At the r2SCAN level, Y3C4S (Immm, orthorhombic) shows a formation energy of -0.9 eV/atom.
According to r2SCAN, GaCuY (Imm2, orthorhombic) has a formation energy of -0.6 eV/atom.
According to r2SCAN, half-Heusler SnPdHf has a formation energy of -0.8 eV/atom.
At the r2SCAN level, CaZnOS (P63mc) shows a formation energy of -2.1 eV/atom.
At the PBE level, Ta2C (Pnnm, orthorhombic) (no spin) shows a formation energy of -0.6 eV/atom. Experiment gives Ta2C (hexagonal, P-3m1) a formation enthalpy of -213.4 kJ/mol (298 K).
According to r2SCAN, FeCaOS (P63mc, hexagonal) has a formation energy of -1.9 eV/atom.
According to r2SCAN+rVV10, LaLi3I6 (C2, monoclinic) has a formation energy of -1.5 eV/atom.
At the PBE level, Sn13Mg3 (Im-3m, cubic) shows a formation energy of 0.0 eV/atom.